monoclinic C8H6Se2 (P21/c) (using the C8H6S2 cell parameters) was studied in r2SCAN+D3(BJ), where its mean nearest-neighbour distance equals 1.214 Å and its average distance from the Se site to its 2 nearest neighbors equals 1.866 Å. rhombohedral Mo2Ru5 (R-3m) was studied in GAM, where its theoretical Eg equals 0.00 eV.